## monoclinic Y5SeS5 (space group C2/m)
r2SCAN meta-GGA results
bare plasma frequency ωpl: 4.22 eV
Fermi velocity vF (rms): 7.29 ×10⁵ m/s
product of resistivity and mean free path: 20.9 ×10⁻¹⁶ Ω m²
lowest free-carrier plasma energy: 3.32 eV
ħω_p (max): 4.80 eV
best-axis ρλ: 17.1 ×10⁻¹⁶ Ω m²

## tetragonal Ba2SrSnN (space group P4/mmm)
r²SCAN+rVV10 results
bare plasma frequency ωpl: 2.84 eV
Fermi velocity vF (rms): 4.10 ×10⁵ m/s
product of resistivity and mean free path: 27.3 ×10⁻¹⁶ Ω m²
lowest free-carrier plasma energy: 2.68 eV
ħω_p (max): 2.91 eV
best-axis ρλ: 25.1 ×10⁻¹⁶ Ω m²

## Ni2RhSb (space group I-4m2)
r2SCAN meta-GGA results
bare plasma frequency ωpl: 4.73 eV
Fermi velocity vF (rms): 4.11 ×10⁵ m/s
product of resistivity and mean free path: 9.51 ×10⁻¹⁶ Ω m²
lowest free-carrier plasma energy: 3.98 eV
ħω_p (max): 5.94 eV
best-axis ρλ: 6.15 ×10⁻¹⁶ Ω m²

## cubic BaAg5 (space group F-43m)
r2SCAN meta-GGA results
bare plasma frequency ωpl: 3.91 eV
Fermi velocity vF (rms): 4.44 ×10⁵ m/s
product of resistivity and mean free path: 18.2 ×10⁻¹⁶ Ω m²

## monoclinic LiAc2RhO6 (space group C2/m)
r2SCAN meta-GGA results
bare plasma frequency ωpl: 1.18 eV
Fermi velocity vF (rms): 1.48 ×10⁵ m/s
product of resistivity and mean free path: 57.7 ×10⁻¹⁶ Ω m²
lowest free-carrier plasma energy: 0.94 eV
ħω_p (max): 1.36 eV
best-axis ρλ: 45.2 ×10⁻¹⁶ Ω m²

## monoclinic Er2CoGe2 (space group C2/m)
r2SCAN meta-GGA results
bare plasma frequency ωpl: 1.97 eV
Fermi velocity vF (rms): 2.43 ×10⁵ m/s
product of resistivity and mean free path: 32.9 ×10⁻¹⁶ Ω m²
lowest free-carrier plasma energy: 1.73 eV
ħω_p (max): 2.09 eV
best-axis ρλ: 29.0 ×10⁻¹⁶ Ω m²

## tetragonal MgTi2Ni3 (space group P4/mmm)
r2SCAN meta-GGA results
bare plasma frequency ωpl: 3.97 eV
Fermi velocity vF (rms): 3.08 ×10⁵ m/s
product of resistivity and mean free path: 11.1 ×10⁻¹⁶ Ω m²
lowest free-carrier plasma energy: 3.95 eV
ħω_p (max): 3.98 eV
best-axis ρλ: 10.9 ×10⁻¹⁶ Ω m²

## WAlSi (space group Fdd2)
r2SCAN meta-GGA results
bare plasma frequency ωpl: 3.56 eV
Fermi velocity vF (rms): 4.07 ×10⁵ m/s
product of resistivity and mean free path: 16.4 ×10⁻¹⁶ Ω m²
lowest free-carrier plasma energy: 3.21 eV
ħω_p (max): 3.77 eV
best-axis ρλ: 14.5 ×10⁻¹⁶ Ω m²